Compound & System & Method & Result \\
\hline
gaseous In(NMe2)3 & name: tris(dimethylamido)indium & ωB97M-V without VV10//ωB97X-D3(BJ) & permanent electric dipole moment 0.33 D \\
gaseous Rh(EtCp)(chd) & chd: 1,3-cyclohexadiene & ωB97X-D3(BJ) & magnitude of the dipole moment 0.20 D \\
gaseous BCl2(O2CH) & name: dichloro(formato)borane & ωB97M-V without VV10//ωB97X-D3(BJ) & permanent electric dipole moment 1.83 D \\
gaseous V(NMe2)2 & name: bis(dimethylamido)vanadium & ωB97M-V without VV10//ωB97X-D3(BJ) & permanent electric dipole moment 1.27 D \\
gaseous Rh(cyclo[C(CH2)CHCHCHCH])(chd) & chd: 1,3-cyclohexadiene & ωB97X-D3(BJ) & magnitude of the dipole moment 0.51 D \\
gaseous SeH(NEtMe) & - & PBE0-D3(BJ) & total dipole moment 1.39 D; energy of the highest occupied molecular orbital -6.65 eV; calculated HOMO/LUMO gap, ΔE$_H$-L 6.35 eV; zero-point energy (ZPE) 310.4 kJ/mol; standard molar entropy at 298 K 354 J/(mol K); harmonic wavenumber of the strongest infrared band 2966 1/cm \\
an isolated pair of neutral S and Xe atoms & lowest electronic state found, positive if the Xe end is positive & scalar-relativistic r2SCAN & permanent dipole moment (PDM) at R = 3.25 Å 0.83 D \\
isolated neutral Fe–Re diatomic system & lowest-energy state found, μ > 0 for Re(δ+) polarity & scalar-relativistic r2SCAN & permanent dipole moment (PDM) at R = 0.3 Å -0.10 D; permanent dipole moment (PDM) at R = 0.35 Å 0.79 D; permanent dipole moment (PDM) at R = 0.4 Å -1.97 D; permanent dipole moment (PDM) at R = 0.45 Å -0.13 D; permanent dipole moment (PDM) at R = 0.5 Å -0.79 D; permanent dipole moment (PDM) at R = 0.6 Å 5.16 D \\
gaseous Si(CH3)3(NHSi(OH)3) & - & ωB97X-D3(BJ) & magnitude of the dipole moment 1.17 D \\
gaseous Zr(SH)4 & - & PBE0-D3(BJ) & total dipole moment 0.00 D; energy of the highest occupied molecular orbital -7.90 eV; calculated HOMO/LUMO gap, ΔE$_H$-L 5.44 eV; zero-point energy (ZPE) 90.7 kJ/mol; standard molar entropy at 298 K 437 J/(mol K); harmonic wavenumber of the strongest infrared band 357 1/cm \\
isolated neutral Cr–Hf diatomic system & lowest-energy state found, μ > 0 for Hf(δ+) polarity & scalar-relativistic r2SCAN & permanent dipole moment (PDM) at R = 0.7 Å -2.46 D; permanent dipole moment (PDM) at R = 0.8 Å -1.06 D; permanent dipole moment (PDM) at R = 0.9 Å -0.72 D; permanent dipole moment (PDM) at R = 1 Å -0.62 D; permanent dipole moment (PDM) at R = 1.1 Å -0.49 D; permanent dipole moment (PDM) at R = 1.2 Å -0.29 D \\
gaseous Si(GeH3)F3 & - & PBE0-D3(BJ) & total dipole moment 2.10 D; energy of the highest occupied molecular orbital -9.27 eV; calculated HOMO/LUMO gap, ΔE$_H$-L 8.71 eV; zero-point energy (ZPE) 86.5 kJ/mol; standard molar entropy at 298 K 351 J/(mol K); harmonic wavenumber of the strongest infrared band 957 1/cm \\